At the PBEsol level, MoCoAl2 [#123] (remark: not the ground state; doubtful) shows a volume per atom of 13.3 Å³/atom. According to PET-MAD-S 1.6 (machine-learned potential), Ti5Mo3 [#123] has a volume per atom of 16.4 Å³/atom. At the PBEsol level, W2CoNi [#25] shows a volume per atom of 12.8 Å³/atom. At the rVV10 level, BiSbSeTe2 [P2/m] (-0.75% uniaxial strain along [010]) shows a volume per atom of 33.0 Å³/atom. According to PBEsol, HfZr3Nb4N4 [#107] has a volume per atom of 14.0 Å³/atom. At the r2SCAN level, ZnSiAs2 [#160] (under biaxial strain of +2% in the (11-20) plane) shows a volume per atom of 22.3 Å³/atom. According to r2SCAN, RbKTeSe [#156] has a volume per atom of 41.2 Å³/atom. According to HSE06, Cu2In [#63] has a volume per atom of 15.4 Å³/atom.